Within r²SCAN, SrAgZn2In [C2] is found to have a DOS within ~0.4 eV of E_F of 0.473 states/eV per atom.

FeGeNb [Pnma] was studied in GGA-PBEsol, where its DOS within ~0.4 eV of E_F equals 0.835 states/eV per atom.

Within GGA-PBEsol, a neutral V vacancy in V3Mo4 [R-3] (28-atom cell) is found to have a DOS within ~0.4 eV of E_F of 0.810 states/eV per atom.

Within GGA-PBEsol, a Si atom occupying a Bi lattice site in Bi2LaY [R-3m] (1-in-14 replacement) is found to have a DOS within ~0.4 eV of E_F of 0.296 states/eV per atom.